DFT results

At the r²SCAN+rVV10 level, the etch step (*O)2TiF2 + HF(g) → (*O)TiF3 + *OH (HF breaking the Ti-O back bond; once the site has reacted with 1 HF; Ti in place of the reacting Si atom; the site also has a dative bond to *OH) on α-cristobalite SiO2(101) at a single-silanol coverage of 4.9 groups/nm² (periodic slab with a lateral area of 1.63 nm²) (remark: this method missed its lab check on barriers) shows an activation barrier (from the adsorbed state) of 0.51 eV, a transition-state energy (relative to the separated reactants) of -0.21 eV and a reverse barrier (from an intermediate) of 0.33 eV.